Calculated properties

Si: the Si(001) surface with 1 Cl and 2 F added, and 1 Si removed, structure 3860be / PBEsol / E − E_start -0.28 eV
HfO2: monoclinic HfO2 with 1 F, 1 La and 1 O added, and 1 Hf removed, in charge state −2, structure aca6ce / r²SCAN / E − E_start 0.34 eV
SiC: 4H-SiC with 1 C, 2 N and 1 P added, and 3 Si removed, structure a7674e / PBEsol / E − E_start -0.74 eV
AlN: AlN with 2 C and 1 H added, structure 2b13ea / PBEsol / E − E_start -4.13 eV
Al2O3: the α-Al2O3(0001) surface with 1 Cl, 1 F and 2 H added, and 1 O removed, structure a791c0 / PBEsol / E − E_start 0.16 eV
MoS2: monolayer MoS2 with 1 Mo and 2 S removed, structure 95bdba / PBEsol / E − E_start -0.09 eV
InSe: monolayer InSe with 1 Au and 2 O added, and 1 Se removed, structure b30d55 / PBEsol / E − E_start -3.20 eV
TiN: the TiN(001) surface with 1 Cl and 2 O added, and 1 N removed, structure 3726cc / PBEsol / E − E_start -0.14 eV
MgO: MgO with 2 B and 1 H added, and 3 Mg removed, in charge state −2, structure f13080 / r²SCAN / E − E_start -3.79 eV
InP: the InP(110) surface with 2 O and 1 S added, structure a30c05 / r²SCAN / E − E_start -4.28 eV
Ge: germanium with 1 B, 1 Sn and 2 H added, and 3 Ge removed, in charge state −1, structure d9c21a / PBEsol / E − E_start -0.34 eV
ZrO2: monoclinic ZrO2 with 1 Nb added, and 2 O and 1 Zr removed, in charge state +2, structure 09d497 / r²SCAN / E − E_start -0.64 eV